Simulation summary

According to DFT (r2SCAN), SnRu2PbO6 (P4/mmm) (remark: doubtful) has a N(E_F) of 0.303 states/eV per atom and a highest spin moment of any atom of 1.038 μ_B.

At the DFT (PBEsol) level, GaAlNi8La2 (P-6m2) (+6.75% shear, axes [1-100] and [0001]) shows a DOS within ~0.4 eV of E_F of 0.682 states/eV per atom, a strain energy per atom of 12.87 meV atom⁻¹ and a tangential stress of 4.184 GPa.

At the RPBE level, CSi2N4 (P21/m) shows a calculated band gap of 2.13 eV.

At the DFT (r2SCAN) level, ZrHf2CN2 (Imm2) shows a lattice constant a of 3.238 Å, a lattice constant b of 4.575 Å, a lattice constant c of 9.734 Å, a mass density of 11.25 g cm⁻³ and a mean nearest-neighbour (NN) spacing of 2.262 Å.

At the DFT-LDA level, GeSi2N4 (P21/m) shows an atomic volume of 10.9 Å3/atom.

At the DFT (r2SCAN) level, Mg2ZrTiO6 (Fm-3m) shows a calculated direct band gap of 1.877 eV.

According to DFT (PBE), niobium phosphide (I41md) ((001) in-plane biaxial strain of +0.75%) has a lowest zone-center optical phonon frequency (negative if imaginary) of 167.8 cm^-1.

At the DFT (r2SCAN) level, a nanosheet of AuHO2 (uniaxially strained by +1.5% along a shortest lattice vector) (remark: doubtful) shows an ionization potential of 6.71 eV.